The (Zr_La + V_O) complex in hexagonal lanthanum oxide (charge +2, spin 1/2, on the O site with 4 La at a mean 2.39 Å, about C3v symmetry, nucleus: O with 6 La at 2.63 to 2.80 Å, 2.63 Å from the atom with the most spin, mean of 3 alike) was studied in DD-PBE0 on HSE06 geometries, where its isotropic ¹⁷O hyperfine coupling a equals -4.02 MHz, its axial ¹⁷O hyperfine coupling b (A∥ = a + 2b) equals -1.48 MHz, its quadrupole coupling eQVzz/h of ¹⁷O equals 0.54 MHz and its net spin on the atom (in its Voronoi cell) equals 0.037 electrons.